Calculated properties

## HfSi thermal ALD on HfSi(210), Si-terminated (axes b < c < a), dosing HfCl4, then SiCl4, then H2, doses: 10 Pa for 2 s then 100 Pa for 10 s then 100 Pa for 10 s, with 5 s purges
a mean-field microkinetic model on r2SCAN+rVV10//rev-vdW-DF2 (worse than guessing on published processes) results
remark: this model missed its lab check; some by-products' volatility is assumed; no growth of HfSi, with solid HfCl3 favoured; that may be false, as this functional puts deposition too far uphill
net growth per cycle of hafnium at a deposition temperature of 100 °C: 0.00 atoms/nm²
net growth per cycle of silicon at a deposition temperature of 100 °C: 0.00 atoms/nm²